We ran DFT-HSE06 on Hf<sub>4</sub>NbZn<sub>5</sub> (space group #123) and found that its calculated band gap is 0.00 eV. We ran DFT-HSE06 on SrHN(110) surface (space group #107) (10.6-Å-thick slab) and found that its calculated band gap is 1.88 eV. When scandium sesquitelluride(010) surface (space group #11) (6.1-Å-thick slab) is calculated with DFT-r2SCAN, the calculated band gap is 0.94 eV. We ran DFT-r2SCAN on Ba<sub>2</sub>CuN<sub>2</sub> (space group #139) and found that its calculated band gap is 0.00 eV. When the (110) surface of HfZrAg2 (space group P4mm) (9.7 Å film) is calculated with DFT-HSE06, the calculated band gap is 0.00 eV. When the (110) surface of Zr2VN2 (space group C2/m) (16.4 Å film) is calculated with DFT-HSE06, the calculated band gap is 0.00 eV. We ran DFT-HSE06 on Ta<sub>4</sub>Pt<sub>5</sub>Zn(101) surface (space group #123) (11.1-Å-thick slab) and found that its calculated band gap is 0.00 eV. When MnNi<sub>3</sub>Te<sub>2</sub>Se<sub>2</sub> (space group #35) is calculated with DFT-HSE06, the calculated band gap is 0.00 eV. When BaSrCrO<sub>4</sub>(010) surface (space group #11) (8.7-Å-thick slab) is calculated with DFT-HSE06, the calculated band gap is 2.92 eV. We ran HSE06+D3(BJ) on a nanosheet of NbTe<sub>5</sub> (space group #63) (1L nanosheet) and found that its calculated band gap is 0.00 eV. We ran DFT-HSE06 on ScTi2Zn6 (space group P6/mmm) and found that its calculated band gap is 0.00 eV. When InGaAlP<sub>3</sub>(010) surface (space group #9) (5.9-Å-thick slab) is calculated with DFT (LDA), the calculated band gap is 0.67 eV. When a film, in (010) orientation, of Au<sub>5</sub>Cu (~8 Å thick ({11-20} of the parent hexagonal lattice)) is calculated with DFT-r2SCAN, the calculated band gap is 0.00 eV. When PtIn5 (space group I4/mcm) is calculated with DFT-r2SCAN, the calculated band gap is 0.00 eV. When Ag2CuAlTe4 (space group C2) is calculated with DFT-r2SCAN, the calculated band gap is 0.00 eV. When MoCrAs<sub>2</sub>P<sub>2</sub> (space group #8) is calculated with DFT-HSE06, the calculated band gap is 0.00 eV.